Calculated properties

HSE06+SOC run on Al0.1875Ga0.8125N/In0.0625Al0.0625Ga0.875N on Al0.1875Ga0.8125N(0001) finished: band offset CBM(second layer) − CBM(first layer) = -0.321 eV, calculated band gap Eg of the first layer = 3.60 eV, calculated band gap Eg of the second layer = 3.09 eV